{"compound": "rhombohedral BiGaAu2", "space_group": "R-3m, #166", "method": "r2SCAN meta-GGA", "enthalpy of formation [eV per atom]": -0.06}
{"compound": "monoclinic Hg2Te2O7", "space_group": "C2/c, #15", "method": "r2SCAN meta-GGA", "enthalpy of formation [eV per atom]": -0.83}
{"compound": "orthorhombic Pt3Pd3Y2", "space_group": "Pmmm, #47", "method": "r2SCAN meta-GGA", "enthalpy of formation [eV per atom]": -0.98}
{"compound": "K3YAs2O6", "space_group": "P-3m1", "method": "r2SCAN meta-GGA", "enthalpy of formation [eV per atom]": -2.23}
{"compound": "triclinic V3MgY4O12", "space_group": "P-1, #2", "method": "r2SCAN+U", "enthalpy of formation [eV per atom]": -3.33}
{"compound": "triclinic C20H20I3N4O2Re", "space_group": "P-1, #2", "method": "r2SCAN+rVV10", "enthalpy of formation [eV per atom]": -0.12}
{"compound": "MnAu4Zn2", "space_group": "I4/mmm", "method": "r2SCAN meta-GGA", "enthalpy of formation [eV per atom]": -0.18}
{"compound": "monoclinic CuPd2Mg8", "space_group": "C2/m, #12", "method": "r2SCAN meta-GGA", "enthalpy of formation [eV per atom]": -0.29}